Within r2SCAN+rVV10, P-3m1 HfTe2(0001) on R-3m Pt3Te4(0001) is found to have a separation work of 0.460 J m⁻², a shortest interatomic distance across the interface of 3.81 Å and a Φ(HfTe2) − Φ(Pt3Te4) of 0.106 eV.